Computed values

Cleavage through a sheet of Fe on Al sites in the (10-10) plane of AlN [P63mc] (wurtzite structure, 1.62 Fe per nm² or 1 per 4 primitive cells of the plane, neutral cell, cut between atomic planes 1.79 Å apart, with Al and N outermost on both sides) was studied in r2SCAN+rVV10 on r2SCAN geometries (remark: not checked against measurements; may depend on the slab's thickness), where its change in relaxed cleavage energy per iron atom (energy of segregation from the crystal to the cleaved surface, negative means embrittlement) equals -0.59 eV, its relaxed (W_sep − W_sep,pure)/W_sep,pure equals -2.9 % and its relaxed W_sep (total for the two surfaces) equals 5.09 J m-2.